Computed values

| compound | case | method | remark | total energy with respect to the P63mc structure (form 1) [meV per atom] |
|---|---|---|---|---|
| 3C-SiC | - | DFT-LDA | doubtful: it includes the strain energy of another functional's geometry | 0.89 |
| 6H-ZnS | initial space group P63mc, form 2 | PET-OMat-S (machine-learned potential) | - | -0.35 |